BiSbSTeSe in Cm, no. 8 by PET-OMat-S+D3(BJ) (machine-learned potential) → bulk modulus 32 GPa
ordered In₀.₁₂₅Ga₀.₈₇₅ in I4/mmm, no. 139 by PBEsol → bulk modulus 57 GPa
Bi₅As₃Te₆ in Pm, no. 6 by PET-OMat-S+D3(BJ) (machine-learned potential) → bulk modulus 42 GPa
Sn₂Pb₂MgS₅ in R3m, no. 160 by MACE-MPA-0 (machine-learned potential) → bulk modulus 55 GPa
InGaSSe in P2/m by r²SCAN (remark: doubtful: it relaxed to a cell whose proportions differ from the given one's by over 8%) → bulk modulus 26 GPa
ZnHg₂CdS₄ in I-42m, no. 121 by PBEsol → bulk modulus 65 GPa
Pd₈Gd₃LaCd₄ in Pm-3m, no. 221 by MACE-MPA-0 (machine-learned potential) → bulk modulus 82 GPa
Mn3BeSe4 in P-43m by r²SCAN (remark: not the ground state) → bulk modulus 61 GPa